Q: What does r2SCAN give for Hf2NiAu3 (P4mm)?
A: The nearest neighbours (Hf–Au) is 2.68 Å, the nearest neighbours (Ni–Au) is 2.77 Å and the nearest neighbours (Hf–Ni) is 2.79 Å.

Task: estimate the r2SCAN result for Mg₂PdPt₉ (P4/mmm).
Answer: elastic constant (C11) 299 GPa, elastic constant (C12) 184 GPa, elastic constant (C13) 180 GPa, elastic constant (C33) 306 GPa, elastic constant (C44) 101 GPa and elastic constant (C66) 111 GPa

Task: estimate the r2SCAN+rVV10 result for Ag₂SiTe₂Se (Cmc2₁).
Answer: gap slope with pressure 49.8 meV/GPa, theoretical gap slope with log volume -2.43 eV, theoretical least direct gap slope with log volume -2.99 eV and hydrostatic bulk modulus 48.8 GPa

Q: What does r2SCAN+rVV10 give for Sr₈N₄S (F4̄3m)?
A: The nearest neighbours (Sr–N) is 2.62 Å and the nearest neighbours (Sr–S) is 2.80 Å.